Task: estimate the r²SCAN result for SrBa2BN3 [P4/mmm].
Answer: energy separation ΔE to the next valence band 0.75 eV

Q: What does r2SCAN+rVV10 give for C12H11N2O8V [P2_1/m]?
A: The energy separation ΔE to the next valence band is 0.37 eV.

Q: What does r²SCAN give for Rb4SiO4 [P-1]?
A: The energy separation ΔE to the next valence band is 0.00 eV.

Task: estimate the r²SCAN result for BiLaO4 [C2/c].
Answer: energy separation ΔE to the next valence band 0.01 eV